When H2S adsorbed on bare MgO(100) (coverage 0.71 per nm², intact) is calculated with rev-vdW-DF2//r²SCAN+rVV10 (remark: not checked against measurements; at best metastable, as a reacted form is lower in r2SCAN+rVV10), the E_slab+ads − E_slab − E_ads,free is -0.31 eV.
When an ordered monolayer of the amine C10H6F17N (R-NH2 → RNH2*, R = 1H,1H,2H,2H-perfluorodecyl) on adsorbate-free α-Al2O3(0001) (3.41 molecules per nm², 2 per cell) is calculated with rev-vdW-DF2 (remark: not checked against measurements), the per-molecule reaction energy ΔE_r (from the uncoated surface and gaseous reactant, ΔE_r < 0 favorable) is -2.28 eV and the reaction energy per unit area relative to the uncoated surface and gas-phase molecules (negative = favorable) is -7.8 eV/nm².
We ran HSE06 on r²SCAN geometries on an O atom (bonded to 3 Ga at 1.80 to 1.91 Å) in amorphous Ga2O3 (defect-free, quenched sample 4) (remark: such values missed their lab check; a learned potential made the glass) and found that its ¹⁷O quadrupole coupling constant (C_Q) is 5.35 MHz.
When the Ge_Zr–N_O pair in monoclinic ZrO2 (charge -1, on the O site with 4 Zr at 2.15 to 2.27 Å, atom: N with 1 Ge at 1.87 Å and 3 Zr at 2.23 to 2.42 Å, part of the defect) is calculated with PBEsol ΔSCF on r²SCAN geometries (remark: such values missed their lab check), the N 1s core-level shift with respect to N_O in the -1 charge state is 0.68 eV.
We ran B2GP-PLYP-D3(BJ)//ωB97X-D3(BJ) on the gas-phase dissociative electron attachment e⁻ + La(tBu)Cl2 → LaCl2⁻ + tBu (remark: not checked against measurements) and found that its thermochemical reaction threshold ΔE(0 K) is 1.26 eV.
When MoO2Cl2 (space group Cc) is calculated with rev-vdW-DF2 (remark: has imaginary modes), the cell volume per atom is 21.2 Å³ per atom.
When methoxo(methyl)bis(methylcyclopentadienyl)hafnium adsorbed on a full inhibitor layer of aniline (bound by aniline + OH* → C6H6N* + H2O; 4.2 per nm²) on amorphous HfO2 with 6.7 OH per nm² (1.19 nm² cell) is calculated with transition-state theory on optB88-vdW//r²SCAN+rVV10 (remark: not checked against measurements; one patch of a glass that a learned potential made; with estimated vibrations), the Arrhenius desorption activation energy of the intact molecule at 250 °C is 0.90 eV, the log10 of the rate coefficient for molecular desorption in s⁻¹ at 150 °C is 8.0, the log10 of the rate coefficient for molecular desorption in s⁻¹ at 250 °C is 10.1 and the log10 of the rate coefficient for molecular desorption in s⁻¹ at 350 °C is 11.5.
We ran HSE06 on B-doped wurtzite GaN with B on 8.33% of cation sites (stress-free, one quasi-random Ga44B4N48 cell) (remark: this method missed its lab check) and found that its calculated bandgap (counting any defect levels) is 3.46 eV.
We ran RPBE//rev-vdW-DF2 on CH2NH* → CH2N* + H* on the Si-terminated CoSi2(111) surface (remark: not checked against measurements) and found that its reaction energy at infinite separation of the adsorbed species is 0.07 eV.
We ran DD-PBE0 on self-localized holes in the peroxide configuration (q = +2) in an amorphous In-Ga-O network with 1 In to every 1 Ga (mean over sites at the top of the valence band) (remark: a learned potential made the glass; not checked against measurements, and a related check on crystals missed) and found that its trap depth E_c − E_t (+2/0) is 2.01 eV and its trap level E_t − E_v (+2/0) is 1.58 eV.
We ran ωB97M-V//r²SCAN+rVV10 on the reaction O-[C3H9Si]* + RuCp2 → O-Ru(C5H5)* + [C3H9Si]C5H5 (RuCp2 = bis(cyclopentadienyl)ruthenium) at a full inhibitor layer of (dimethylamino)trimethylsilane (bound by SiMe3(NMe2) + H* → SiC3H9* + C2H7N; 2.8 per nm²) on a-SiO2 with an OH site density of 4.1 sites/nm² (1.45 nm² cell) (remark: not checked against measurements; one patch of a glass that a learned potential made; the slab has a lower form) and found that its E(adsorbed products) − E(separated reactants) is 2.48 eV and its net reaction energy with reactants and products at infinite separation is 3.71 eV.
When the C_Si–O_C pair in 4H-SiC (space group P6_3mc) (in its lowest form at each charge) is calculated with HSE06 (remark: not checked against measurements), the thermodynamic transition level ε(+1/0) relative to the valence band maximum at a hydrostatic volumetric strain of -1.5% is 2.473 eV, the thermodynamic transition level ε(+1/0) relative to the valence band maximum at a hydrostatic volumetric strain of +1.5% is 2.465 eV, the ε(+1/0) − E_VBM at -2% biaxial (001) strain is 2.386 eV, the ε(+1/0) − E_VBM at +2% biaxial (001) strain is 2.355 eV, the ε(+1/0) − E_VBM for the lowest-energy orientation under [100] uniaxial stress at -1% strain is 2.395 eV and the ε(+1/0) − E_VBM for the lowest-energy orientation under [100] uniaxial stress at +1% strain is 2.425 eV.
When Cl_C in C (space group Fd-3m) (charge 0, spin 3/2, about C2v symmetry, nucleus: C with 4 C at 1.54 to 1.56 Å, 2.55 Å from the atom with the most spin, mean of 4 alike) is calculated with r²SCAN on HSE06 geometries (remark: the ground state is unsure; in a test radical the isotropic part was over 25% off the all-electron value), the isotropic HFCC for ¹³C is 9.76 MHz and the dipolar ¹³C hyperfine coupling constant T (A∥ = a_iso + 2T) is 0.48 MHz.
We ran r²SCAN+rVV10//rev-vdW-DF2 on SiI2(ads) → SiI(ads) + I(ads) on Si-terminated IrSi(011) (axes b < a < c) (remark: the same calculation in rev-vdW-DF2 missed its lab check) and found that its activation energy from the adsorbed reactant is 0.28 eV and its transition-state level on the energy profile, with the gas-phase reactant as zero is -3.57 eV.
We ran r2SCAN on an O atom (bonded to 1 In, 1 Ga and 1 Zn; 3.10 Å from the defect) at an O vacancy holding one H (charge -1; as H on metal; the missing O was bonded to 1 In, 1 Ga and 1 Zn; nearest metals In at 1.7 Å, Zn at 1.8 Å, Ga at 2.3 Å, In at 3.7 Å and In at 4.2 Å) in reduced-density amorphous InGaZnO4 (ρ = 4.75 g cm⁻³) (remark: such values missed their lab check; a learned potential made the glass; metals trap two of the electrons, and in HSE06 such forms are almost never as stable as charge +1) and found that its ¹⁷O quadrupole coupling constant (C_Q) is -5.11 MHz and its η (EFG) is 0.53.
We ran rev-vdW-DF2 on r²SCAN+rVV10 geometries on one CH4 molecule in a-Si4O5N2 (at one cell's bottleneck, in a ring of 8 Si, 3 N and 5 O atoms, centred 1.9 Å from the nearest atom of the undisturbed glass, closest contact H to O 2.10 Å) (remark: not checked against measurements; a learned potential made the glass) and found that its bottleneck energy of the easiest permeation path through the glass, relative to the permeant in vacuum is 1.69 eV and its diffusion energy barrier ΔE_diff (top of the easiest pathway through the glass, with the lowest-energy site as zero) is 1.68 eV.